Simulation summary

aqueous [VOF4]²⁻ ion, distorted square pyramidal, doublet | ωB97M-V/SMD//B3LYP-D4 with no outer waters | V–F Wiberg bond index 0.47 | V–oxo Wiberg bond index 1.85